Computed values

RPBE on r2SCAN geometries run on TaN (P-6m2), Ti_i migration (remark: not checked against measurements; a lower path may be missing) finished: migration barrier within the (001) plane = 2.47 eV, upper bound on the 3D migration barrier = 2.84 eV, solution energy at the highest saddle point, relative to bulk Ti = 12.70 eV
PBEsol on r2SCAN geometries run on TiN (Fm-3m), vacancy-mediated zinc diffusion, substituting for N, as a complex with a vacant N site (remark: not checked against measurements; activation energies built on it missed their lab check) finished: 3D migration barrier = 2.70 eV, energy of the highest solute–vacancy exchange transition state above the lowest-energy solute–vacancy pair = 2.12 eV
HSE06 run on HfSiO4 (I41/amd), B migration by the interstitial mechanism, path: the lowest for long-range travel along one line, charge -1 (remark: not checked against measurements) finished: migration barrier = 1.35 eV
RPBE on r2SCAN geometries run on Nb2N (P-31m), vacancy-mediated copper diffusion, substituting for Nb, as a complex with a vacant Nb site (remark: not checked against measurements; activation energies built on it missed their lab check) finished: migration barrier within the (001) plane = 2.69 eV, upper bound on the 3D migration barrier = 2.99 eV, energy of the highest solute–vacancy exchange transition state above the lowest-energy solute–vacancy pair = 2.63 eV
r²SCAN run on ordered Hf0.5Zr0.5O2 (Pc), Al_i migration, an ordered alloy, path: the lowest for long-range travel along one line, charge +3 (remark: not checked against measurements) finished: migration barrier = 2.38 eV
r²SCAN run on aluminum vacancy on the Al/Ni-terminated (110) face of NiAl in the CsCl structure, non-reconstructed surface (remark: this method missed its lab check on pure metals' adatoms) finished: migration energy along [001] = 1.21 eV, activation energy for diffusion along [001] (formation + migration), stoichiometric crystal at 300 °C = 2.87 eV, energy barrier to migration at right angles to [001] = 1.88 eV, total activation energy of diffusion (E_form + E_mig), direction perpendicular to [001], stoichiometric crystal at 300 °C = 3.55 eV
RPBE run on Al2Y (Fd-3m), aluminum–yttrium divacancy (remark: the same calculation in r2SCAN missed its lab check on diffusion in compounds) finished: migration barrier = 0.78 eV, activation enthalpy of diffusion, ΔHf + ΔHm, at stoichiometry and 300 °C = 3.66 eV
PBEsol on r2SCAN geometries run on TiSi2 (Fddd), Ga migration by the vacancy mechanism, on Si's site, paired with a vacancy of Si, axes a < b < c (remark: not checked against measurements; activation energies built on it missed their lab check) finished: migration barrier within the (001) plane = 0.72 eV, upper bound on the 3D migration barrier = 0.83 eV, energy of the highest solute–vacancy exchange transition state above the lowest-energy solute–vacancy pair = 0.67 eV